DFT results

[r2SCAN] ScAgCuSn (space group F-43m): DOS near E_F (about ±0.2 eV) = 0.304 states/eV per atom, ⟨v_F⟩ = 7.923 10⁵ m/s
[LDA (VWN)] BaMgCu₂P₂ (space group P-3m1): calculated electronic band gap = 0.00 eV